r2SCAN with spin–orbit coupling gives HgPoCl (C2/m) a valence spin splitting of 0.00 meV, a valence spin splitting coefficient α of 0.00 eV Å, a conduction spin splitting of 0.00 meV and a conduction spin splitting coefficient α of 0.00 eV Å.